DFT results

- Y2ScGaN4 (Pmmm, No. 47): M06-SX theoretical Eg (direct) 1.834 eV